{"compound": "Zr on a Ni site at the Σ9 (221)[1-10] symmetric tilt grain boundary of CsCl-structured NiAl", "system": "one Ni atom replaced by solute per 0.74 nm² of GB, 2.7 Å from the boundary plane", "method": "r2SCAN meta-GGA", "remark": "not checked against measurements; a lower, rearranged form isn't counted", "bulk-to-segregation-site energy difference for the solute, substitutional in bulk NiAl as reference (negative = exothermic segregation) [eV]": -0.59}